{"formula": "hydroxylated (0001) slab of wurtzite ZnO (bridging OH: 5.6 nm⁻²)", "case": "surface Zn atom (bonded to 4 O; 1.3 Å below the adsorbate-free surface's top heavy atom) beside intact adsorbed SiMe3(NMe2), surface concentration Γ = 0.92 nm⁻²", "xc": "r2SCAN ΔSCF on r2SCAN+rVV10 geometries", "remark": "its lab check passed, but had no case like this; the slab has an unscreened polarization field; the slab's own field lowers the top's lines by roughly 0.2 eV against the substrate's; a bond of the surface opens", "zinc 2p3/2 core-electron binding energy shift (ΔCEBE) from the same level in the substrate [eV]": 0.27, "Zn 2p3/2 CLS in the initial-state approximation, relative to the substrate peak [eV]": 0.11}